Calculated properties

compound	symmetry	case	theory	calculated smallest valence-to-conduction band gap at the same k-point [eV]
orthorhombic B6NP5	#25	(001) in-plane biaxial strain of +3%	DFT (PBEsol)	0.660
monoclinic Tl2Ti2O7	#12	-	hybrid DFT (HSE06)	3.315